transition-state theory on rev-vdW-DF2 run on a single In adatom on graphene (remark: the same calculation in r2SCAN+rVV10 missed its lab check on barriers; the prefactor is assumed, and may be tenfold off; only a scale, as the barrier is under 3 kT) finished: rate per path of hopping in the easiest direction (25 °C) = 6.3e+11 s⁻¹, rate per path of hopping in the easiest direction (100 °C) = 1.2e+12 s⁻¹, rate per path of hopping in the easiest direction (250 °C) = 2.9e+12 s⁻¹, rate per path of hopping in the easiest direction (400 °C) = 5.1e+12 s⁻¹
RPBE run on RuSi (Pm3̄m, no. 221), in tension along [110], other stresses relaxed finished: true tensile stress (at 1% tensile strain) = 2.07 GPa, true tensile stress (at 2.5% tensile strain) = 5.31 GPa, true tensile stress (at 5% tensile strain) = 10.6 GPa
r2SCAN run on ordered Hf₀.₅Zr₀.₅O₂ (Pc, no. 7), vacancy–F defect pair (V_{O}–F_{O}), an ordered alloy, in its lowest form at each charge (remark: not checked against measurements) finished: lowest principal value of the elastic dipole (positive if it expands the crystal) (charge -3, Fermi level at the valence band top) = -4.1 eV, middle principal value of the elastic dipole (positive if it expands the crystal) (charge -3, Fermi level at the valence band top) = 14.9 eV, highest principal value of the elastic dipole (positive if it expands the crystal) (charge -3, Fermi level at the valence band top) = 21.3 eV
CCSD(T)//ωB97X-D3(BJ) run on gas-phase ion-pair formation e⁻ + Cu(OMe) → Cu⁻ + OCH3⁺ (rearranged) + e⁻ (remark: not checked against measurements) finished: thermochemical threshold energy at 0 K = 8.57 eV
harmonic transition-state theory on r2SCAN+rVV10//rev-vdW-DF2 run on *AlF₂ → *AlF + *F on the Al/Ir-terminated IrAl(110) facet (remark: the same calculation in rev-vdW-DF2 missed its lab check on barriers) finished: log10 of the forward rate constant in s⁻¹ (200 °C) = 1.1, log10 of the forward rate constant in s⁻¹ (300 °C) = 3.2, log10 of the forward rate constant in s⁻¹ (400 °C) = 4.7, log10 of the backward rate constant in s⁻¹ (300 °C, per site at unit coverages) = 10.7
optB88-vdW//r2SCAN+rVV10 run on bare Cu(111), tricarbonyl(trimethylenemethane)ruthenium adsorbed on a full inhibitor layer of aniline (bound by aniline → C6H6N* + ½ H2; 5.4 per nm²), less one molecule per cell,, 1.48 nm² cell (remark: not checked against measurements) finished: molecular adsorption energy (negative if bound) = -0.64 eV
r2SCAN+rVV10 run on Ru(0001) slab, initially bare, with Br surface coverage of 11.9 atoms per square nanometre, reaction 1/2 Br2(g) → Br(surface), 0.76 nm² cell (remark: this method missed its lab check; a rebuilt layer, which a real surface needn't reach) finished: mean reaction energy (from zero up to this coverage) = -1.61 eV, mean reaction energy (from 7.9 per nm² up to this coverage) = -0.32 eV
HSE06 run on rutile TiO₂ (P4₂/mnm, no. 136), Ti-site Ag, net spin 1 μB at charge 0 and 0 μB at charge -1, in a metastable form at charge 0 (remark: the spin is unsure; depends on the cell's size; such values missed their lab check) finished: emission width at 0 K (electron capture at charge 0) = 0.54 eV
r2SCAN+rVV10 run on SiOCH model surface of methylated a-SiO₂ (2.8 Si-CH₃/nm², 1.4 OH/nm²), reaction O-H* + GeH4 → O-GeH3* + H2, 1.45 nm² cell (remark: this method missed its lab check on barriers; one patch of a glass that a learned potential made; the slab may have a lower form) finished: activation barrier (from the adsorbed state) = 2.03 eV, transition-state energy (relative to the separated reactants) = 1.73 eV
r2SCAN+rVV10 run on unsupported 4-cation-layer (100) slab cleaved from ferroelectric o-ZrO₂ (Pca21), polar axis c, in-plane lattice relaxed, with areas as cut, bare (remark: not checked against measurements) finished: mean bond length of O bound to 2 cations (at the face with the lower vacuum level) = 2.01 Å, mean Bader charge of O bound to 2 cations (at the face with the lower vacuum level) = -1.26 e, mean bond length of O bound to 3 cations (at the face with the lower vacuum level) = 2.11 Å, mean Bader charge of O bound to 3 cations (at the face with the lower vacuum level) = -1.34 e, mean bond length of O bound to 4 cations (at the face with the lower vacuum level) = 2.23 Å, mean Bader charge of O bound to 4 cations (at the face with the lower vacuum level) = -1.36 e
r2SCAN run on alpha-Al2O3 (R-3c), Li on Al's site finished: unpaired electrons (charge -1) = 1, unpaired electrons (charge -2) = 0.0
RPBE//rev-vdW-DF2 run on surface reaction Al(CH₃)₃(a) → Al(CH₃)₂(a) + CH₃(a) on Al-terminated θ-CuAl₂(001) in the presence of preadsorbed Cl (8.2 atoms nm⁻²), 1.46 nm² cell (remark: the surface itself rearranges; the layer rearranges into a higher form than its reference, and a lower one may exist; the reactant is unbound in this method, so this means little) finished: activation barrier from the adsorbed reactant = 0.88 eV
r2SCAN + Landauer transport run on twin boundary in MoP (WC-type, twin plane (202̄3)) (remark: this method missed its lab check on pure metals' clean boundaries) finished: specific resistance = 2.03 fΩ m², mean electron reflection probability = 59.1 %, Landauer conductance per area = 0.2909 ×10¹⁵ S/m²
RPBE//r2SCAN+rVV10 run on amorphous HfO2 with 6.7 F per nm², ligand transfer F* + Si(CH3)3(NMe2) → NMe2* + SiF(CH3)3, which hands NMe2 to a top Hf atom (originally bonded to 5 F and 1 O), 1.19 nm² cell (remark: r2SCAN+rVV10 missed its lab check on barriers; one patch of a glass that a learned potential made; the surface is metastable, as it has a lower form) finished: activation barrier (from the adsorbed state) = 1.19 eV, transition-state energy (relative to the separated reactants) = 1.35 eV, reverse barrier (from the adsorbed products) = 0.67 eV, overall barrier (largest rise from any state to a later one, desorption included) = 1.35 eV
r2SCAN run on HfSiO₄ (I4₁/amd, no. 141), Si-site B, charge -1, D2d symmetry, local vibrational mode: the 3rd highest of 3, mostly of atoms other than the defect's B, in a phonon gap finished: share of the mode's kinetic energy (on an O 1.51 Å from the defect's B, the highest in share of 4 such) = 0.22, share of the mode's kinetic energy (on an O 1.51 Å from the defect's B, the 2nd highest in share of 4 such) = 0.22, share of the mode's kinetic energy (on an O 1.51 Å from the defect's B, the 3rd highest in share of 4 such) = 0.22, share of the mode's kinetic energy (on an O 1.51 Å from the defect's B, the 4th highest in share of 4 such) = 0.22
r2SCAN run on amorphous InGaZnO₄ generated with a cooling rate of 3 K/ps, O atom (bonded to 2 In and 2 Ga; 3.10 Å from the defect) at an O vacancy (charge +2; the missing O was bonded to 3 In; nearest metals In at 2.3 Å, In at 2.6 Å, In at 2.7 Å, Ga at 2.8 Å and Ga at 3.1 Å) (remark: not checked against measurements; a learned potential made the glass; without the cell's charged background, about 0.2 eV higher per unit of positive charge; with the core hole its sign may differ) finished: initial-state O 1s binding-energy shift (relative to its element's mean in the defect-free film) = 0.55 eV, initial-state O 1s binding-energy shift (relative to the same atom without the defect) = 0.33 eV
ωB97X-D3(BJ) run on gaseous RhH(PF3)⁻, doublet, anion of: hydrido(trifluorophosphine)rhodium finished: Hirshfeld charge on the Rh atom = -0.29 e, Hirshfeld charge on the H atom = -0.30 e, Hirshfeld charge on the trifluorophosphine ligand = -0.41 e, Hirshfeld spin population on the Rh atom = 1.04, Hirshfeld spin population on the H atom = 0.00, Hirshfeld spin population on the trifluorophosphine ligand = -0.04
r2SCAN on r2SCAN+rVV10 geometries run on hydrogenated amorphous silicon carbonitride (SiCN:H) with 39% H (modelled as Si36N22C28H54), reaction Si-N + H2O → Si-OH + H-N of one molecule with one Si-N bond, mean over 3 typical bonds (remark: the same calculation in r2SCAN+rVV10 missed its lab check on reaction energies; the glass is a bond-switching model; at some sites the attacked bond doesn't fully break) finished: reaction energy (from the free gas and the empty glass, negative if favourable) = 0.75 eV
r2SCAN+rVV10 run on gadolinium–scandium co-doped tetragonal HfO₂ (P42/nmc), on 3.12% and 3.12% of cation sites respectively, with 1.56% of O sites vacant as compensation, stress-free, one quasi-random Hf30GdScO63 cell (remark: the tetragonal cell is distorted, and is tetragonal only on average) finished: effective coordination number of O = 3.4, mean bond length of O = 2.138 Å
PBEsol + Boltzmann transport with a constant mean free path run on 9R Li (R3̄m, no. 166), r2SCAN structure (remark: the same calculation in r2SCAN missed its lab check) finished: apparent carrier density from the size of the mean Hall coefficient at 295 K = 6.11 ×10²² cm⁻³, Hall mobility at 295 K per nm of mean free path = 1.04 cm²/(V s)
PBEsol with spin-orbit coupling run on SnS-type SnSe monolayer, at +2% strain along the zigzag axis with the other axis held, relaxed from a polar start (remark: not checked against measurements; the polar form is unstable; another form is lower than the polar one) finished: valence band maximum relative to the vacuum above (at 0.84 of the way from Γ to Y) = -4.226 eV, conduction band minimum relative to the vacuum above (at 0.84 of the way from Γ to X) = -3.686 eV
transition-state theory on HSE06-D3(BJ)//r2SCAN+rVV10 with a ωB97M-V cluster correction run on 2×1-reconstructed Si(001), otherwise H-terminated, reaction Si2H6(g) → SiH3* + SiH3* (dissociative adsorption; SiH3 goes to the Si atom and SiH3 to the Sn atom) at the two atoms of one dimer (bare Si and bare Sn), 2.36 nm² cell (remark: r2SCAN+rVV10 missed its lab check on barriers; one fragment hasn't reached its own site) finished: log10 of the rate of crossing the barrier in s⁻¹ (from the gas at 1 Torr, per free site, 400 °C) = 2.4, log10 of the rate of crossing the barrier in s⁻¹ (from the gas at 1 Torr, per free site, 600 °C) = 2.3, log10 of the rate of crossing the barrier in s⁻¹ (from the gas at 1 Torr, per free site, 800 °C) = 2.2, log10 of the rate of crossing the barrier in s⁻¹ (from the gas at 1 Torr, per free site, 1000 °C) = 2.2, log10 of the rate constant of crossing the barrier in s⁻¹ (from the adsorbed state, 400 °C) = 8.8, log10 of the rate constant of crossing the barrier in s⁻¹ (from the adsorbed state, 600 °C) = 9.5
HSE06 run on zinc-blende CdS (F-43m), interstitial Ti (remark: a lower state may be missing; this method missed its lab check on levels) finished: zero phonon line (hole capture at charge +2) = 1.14 eV, relaxation energy (hole capture at charge +2) = 0.66 eV, mean phonon energy (hole capture at charge +2) = 35 meV, lower bound on the Huang Rhys factor (hole capture at charge +2) = 18.9, classical barrier to nonradiative capture (hole capture at charge +2) = 0.09 eV, emission peak if radiative (hole capture at charge +2) = 0.49 eV
r2SCAN with HSE06 band edges run on ordered Ga₀.₁₂₅Al₀.₈₇₅N (Cm, no. 8), Ga-site W, an ordered alloy (remark: such peaks were too low in GaN) finished: emission peak if radiative (electron capture at charge +2) = 2.29 eV
PBEsol on HSE06+D3(BJ) geometries run on amorphous HfO₂ film on a monolayer of MoS₂, O dangling bond (backed by two Hf) (charge +1; 1.8 Å into the amorphous HfO2 from the interface; nearest its centre are O at 0.0 Å, O at 1.5 Å and Hf at 2.2 Å) in a stack (remark: atoms' shifts narrowly missed their lab check; one small model of the interface) finished: initial-state O 1s binding-energy shift caused by the defect (one atom 3.2 Å from the defect's centre) = 0.16 eV, initial-state Hf 4f binding-energy shift caused by the defect (one atom 3.3 Å from the defect's centre) = 0.20 eV, initial-state O 1s binding-energy shift caused by the defect (mean over 2 atoms 3.4 Å from the defect's centre, the lower in value of 2 sorts there) = 0.17 eV, initial-state O 1s binding-energy shift caused by the defect (one atom 3.4 Å from the defect's centre, the higher in value of 2 sorts there) = 0.34 eV, initial-state S 2p binding-energy shift caused by the defect (one atom 3.6 Å from the defect's centre) = 0.07 eV, initial-state O 1s binding-energy shift caused by the defect (one atom 3.6 Å from the defect's centre) = 0.30 eV
B2GP-PLYP-D3(BJ)//ωB97X-D3(BJ) run on gas-phase dissociative ionization e⁻ + MeSH → CH2SH⁺ + H + 2 e⁻, parent molecule: methanethiol (remark: not checked against measurements) finished: thermochemical threshold energy at 0 K = 11.46 eV
transition-state theory on HSE06-D3(BJ)//r2SCAN+rVV10 run on amorphous WO3 with 4.1 OH per nm² (a model of tungsten's native oxide), reaction O-[C3H9Si]* + Ru(EtCp)2 → O-Ru(EtCp)* + [C3H9Si]EtCp (Ru(EtCp)2 = bis(ethylcyclopentadienyl)ruthenium) at a full inhibitor layer of (dimethylamino)trimethylsilane (bound by SiMe3(NMe2) + H* → SiC3H9* + C2H7N; 2.7 per nm²), 1.46 nm² cell, gas at 10 Pa (remark: not checked against measurements; from a constrained structure, not a true saddle; one patch of a glass that a learned potential made; the final products' energy is unknown; with estimated vibrations) finished: log10 of the net rate per site in s⁻¹, ignoring competing reactions (150 °C) = -57.9, log10 of the net rate per site in s⁻¹, ignoring competing reactions (250 °C) = -47.1, log10 of the net rate per site in s⁻¹, ignoring competing reactions (350 °C) = -39.7
HSE06+D3(BJ)//r2SCAN+rVV10 run on single adatom of Fe on a one-layer-thick WSe₂ sheet, unreacted with the surface (remark: the same calculation in r2SCAN+rVV10 missed its lab check) finished: binding energy against the free atom (positive if bound) = 0.49 eV
r2SCAN+rVV10//rev-vdW-DF2 run on F* on Al-terminated RuAl(100) (* = surface-bound atom) (remark: the same calculation in rev-vdW-DF2 missed its lab check on binding energies) finished: harmonic free energy of adsorption at 10 Pa (200 °C) = -4.72 eV, harmonic free energy of adsorption at 10 Pa (300 °C) = -4.52 eV, harmonic free energy of adsorption at 10 Pa (400 °C) = -4.32 eV
PBE0-D3(BJ)//ωB97X-D3(BJ) run on gas-phase dissociative electron attachment e⁻ + InMe2(OtBu) → InMe(OtBu)⁻ + CH3 (remark: not checked against measurements) finished: thermochemical threshold energy at 0 K = 0.85 eV
r2SCAN+rVV10 run on polar orthorhombic (Pca21) ZrO2 with Te on 6.25% of the cation sites, stress-free, one quasi-random Zr30Te2O64 cell finished: mean Born effective charge of Te = 5.47 e, mean Born effective charge of Zr = 5.40 e, mean Born effective charge of O = -2.70 e
RPBE on rescaled r2SCAN geometries run on Al (Fm3̄m, no. 225), W_Al-O_i pair, 108-site supercell (remark: not checked against measurements; takes r2SCAN's k-mesh correction, which is too large for this functional; may not be converged with the k-mesh; only an order of magnitude, with no vibrational entropy) finished: log10 of the equilibrium pairing constant (the pairs' concentration over the product of the lone atoms', all per host atom, in dilute solution at 100 °C) = 2.4, log10 of the equilibrium pairing constant (the pairs' concentration over the product of the lone atoms', all per host atom, in dilute solution at 400 °C) = 1.9